First-principles data

Q: What does r2SCAN+U give for monoclinic CsBa2NpI8 in P2/m, #10?
A: The Ba quadrupolar coupling constant C_Q (absolute value) is 25.7 MHz and the highest zero-field quadrupole resonance frequency of the Ba nuclei is 13.4 MHz.

Task: estimate the r2SCAN result for Ba2Pd3Ga in Cmcm.
Answer: Ga quadrupolar coupling constant C_Q (absolute value) 29.9 MHz and highest zero-field quadrupole resonance frequency of the Ga nuclei 15.2 MHz

Task: estimate the r2SCAN result for orthorhombic Ni2Pt2Cu in Immm, #71.
Answer: Cu quadrupolar coupling constant C_Q (absolute value) 16.5 MHz and highest zero-field quadrupole resonance frequency of the Cu nuclei 8.27 MHz

Q: What does r2SCAN+rVV10 give for ZrTi3Se8 in R-3m?
A: The Ti quadrupolar coupling constant C_Q (absolute value) is 11.7 MHz and the highest zero-field quadrupole resonance frequency of the Ti nuclei is 2.50 MHz.

Task: estimate the r2SCAN result for tetragonal La5Pd2Ge in I4/mcm, #140.
Answer: Ge quadrupolar coupling constant C_Q (absolute value) 14.2 MHz and highest zero-field quadrupole resonance frequency of the Ge nuclei 2.37 MHz

Task: estimate the r2SCAN+rVV10 result for orthorhombic CsKAs2P in Fmmm, #69.
Answer: K quadrupolar coupling constant C_Q (absolute value) 1.71 MHz, highest zero-field quadrupole resonance frequency of the K nuclei 0.855 MHz, electric field gradient V_zz at As -19.7 ×10²¹ V/m², asymmetry parameter of the electric field gradient at As 0.61, As quadrupolar coupling constant C_Q (absolute value) 148 MHz and highest zero-field quadrupole resonance frequency of the As nuclei 78.5 MHz

Q: What does r2SCAN give for monoclinic ZrAu3Zn in C2/m, #12?
A: The Zn quadrupolar coupling constant C_Q (absolute value) is 5.99 MHz and the highest zero-field quadrupole resonance frequency of the Zn nuclei is 1.64 MHz.

Q: What does r2SCAN give for tetragonal VCo6Ga in P4/mmm, #123?
A: The Ga quadrupolar coupling constant C_Q (absolute value) is 1.96 MHz and the highest zero-field quadrupole resonance frequency of the Ga nuclei is 0.980 MHz.